Computed values

- reaction Ru(CH2CHCH2)(cod)* → Ru(cod)* + CH2CHCH2* on Ru(0001), cod: 1,5-cyclooctadiene: RPBE//rev-vdW-DF2 (remark: the saddle has no imaginary mode on a rigid slab) reaction barrier measured from the adsorbed reactant 0.08 eV
- Mo(NH3)Br2* → Mo(HBr)(NH2)Br* on the Mo/N-terminated β-Mo2N(001) surface: rev-vdW-DF2 (remark: this method missed its lab check) reaction barrier measured from the adsorbed reactant 1.77 eV
- the reaction BBr3* → BBr2* + Br* on Mo(111): RPBE//rev-vdW-DF2 (remark: a reactant or product has no intact minimum) reaction barrier measured from the adsorbed reactant 0.00 eV, transition-state energy relative to the gas-phase reactant -1.93 eV
- the reaction CH3NH2* → CH3* + NH2* on Al/Sc-terminated Al3Sc(111): r2SCAN+rVV10//rev-vdW-DF2 (remark: the same calculation in rev-vdW-DF2 missed its lab check) reaction barrier measured from the adsorbed reactant 1.94 eV, transition-state energy relative to the gas-phase reactant 0.70 eV
- CCC* → C2* + C* on Al-terminated RuAl(100): RPBE//rev-vdW-DF2 reaction barrier measured from the adsorbed reactant 1.48 eV
- the reaction COOH* → CO* + OH* on Ir(211): RPBE//rev-vdW-DF2 reaction barrier measured from the adsorbed reactant 0.41 eV
- SiIN(C(CH3)(NCH(CH3)2))(CH(CH3)2)* → iPr-amd* + SiI* on the Si-terminated NiSi2(111) surface, iPr-amd: N,N'-diisopropylacetamidinate: optB88-vdW//rev-vdW-DF2 (remark: the same calculation in rev-vdW-DF2 missed its lab check; the surface itself rearranges; a lower path, on which other bonds change too, may exist) reaction barrier measured from the adsorbed reactant 0.91 eV
- Al–F bond cleavage in Al(N(CH3)2)F* to give Al(N(CH3)2)* + F* on Al-terminated γ-TiAl(110): r2SCAN+rVV10//rev-vdW-DF2 (remark: the same calculation in rev-vdW-DF2 missed its lab check; the slab's lower magnetic state isn't used) reaction barrier measured from the adsorbed reactant 1.06 eV
- reaction NiO(Cp)* → NiO* + (Cp)* on Ni(111): optB88-vdW//rev-vdW-DF2 (remark: the same calculation in rev-vdW-DF2 missed its lab check) reaction barrier measured from the adsorbed reactant 0.49 eV
- the reaction MoOI4* → MoI4* + O* on Si-terminated Mo3Si(110): r2SCAN+rVV10//rev-vdW-DF2 (remark: the same calculation in rev-vdW-DF2 missed its lab check) reaction barrier measured from the adsorbed reactant 0.56 eV, transition-state energy relative to the gas-phase reactant -4.06 eV
- BO(a) → B(a) + O(a) dissociation step on the Rh(111) facet: RPBE//rev-vdW-DF2 reaction barrier measured from the adsorbed reactant 2.53 eV
- CH2N(ads) → CH2(ads) + N(ads) on Si-terminated RhSi(011) (MnP type, axes b < a < c): r2SCAN+rVV10//rev-vdW-DF2 (remark: the same calculation in rev-vdW-DF2 missed its lab check) reaction barrier measured from the adsorbed reactant 2.04 eV
- the reaction SiH2F2* → SiH2F* + F* on Si-terminated C49-TiSi2(021) (axes a < c < b): optB88-vdW//rev-vdW-DF2 (remark: the same calculation in rev-vdW-DF2 missed its lab check) reaction barrier measured from the adsorbed reactant 0.68 eV, transition-state energy relative to the gas-phase reactant 0.46 eV
- H-transfer step from adsorbed CH3NHCH to the W(110) surface, CH3NHCH* → CH3NHC* + H*: r2SCAN+rVV10//rev-vdW-DF2 (remark: the same calculation in rev-vdW-DF2 missed its lab check) reaction barrier measured from the adsorbed reactant 0.26 eV
- reaction Al(N(CH3)2)2(CH3O)* → Al(N(CH3)2)2* + CH3O* on Al-terminated Al3Ta(110): r2SCAN+rVV10//rev-vdW-DF2 (remark: the same calculation in rev-vdW-DF2 missed its lab check) reaction barrier measured from the adsorbed reactant 0.86 eV, transition-state energy relative to the gas-phase reactant -2.81 eV
- the reaction Co(EtCp)2* → Co(cyclo[C(CHCH3)CHCHCHCH])(EtCp)* + H* on Co(0001): optB88-vdW//rev-vdW-DF2 (remark: the same calculation in rev-vdW-DF2 missed its lab check) reaction barrier measured from the adsorbed reactant 0.79 eV, transition-state energy relative to the gas-phase reactant -1.04 eV